* Al<sub>4</sub>MnPd<sub>3</sub>(110) surface in P4/mmm, 8.4 Å film: HSE12 net spin moment 0.47 μB/atom
* CeLi<sub>3</sub>Sb<sub>2</sub>(10-10) surface in P-3m1, 11.8 Å film: hybrid DFT (HSE06) net spin moment 0.17 μB/atom